DFT results

At the Tersoff (force field) level, Ge3Si11 (Imm2) (+1.5% uniaxial strain along [100]) shows a cell volume per atom of 20.7 A^3/atom.
According to DFT-PBEsol, Ge₃Si₂C₃ (P3m1, No. 156) has a cell volume per atom of 14.3 A^3/atom.